First-principles data

Cl replacing C neighboring Ga replacing Si (Cl$_\text{C}$–Ga$_\text{Si}$) in 4H-silicon carbide (4H polytype, q = -1, S = 1/2, C(h)–Si(h) pair, ≈C1 point group) was studied in r²SCAN on HSE06 geometries, where its total spin population on the C atoms equals 0.32 electrons, its total spin population on the Cl atoms equals 0.02 electrons, its total spin population on the Ga atoms equals 0.00 electrons and its total spin population on the Si atoms equals 0.66 electrons.